formula, symmetry, system, theory, on-site IFC of Zr (softest axis) [eV/Å²], Zr self-force constant in the principal direction of intermediate stiffness [eV/Å²], largest eigenvalue of the on-site force-constant matrix of Zr [eV/Å²]
wurtzite GaN, P6_3mc, "zirconium substituting for gallium, charge +1", r²SCAN, 24.1, 28.4, 28.4
diamond cubic Si, Fd-3m, "Zr on Si's site, neutral, Zr relaxed off the site", r²SCAN, 5.3, 16.0, 16.0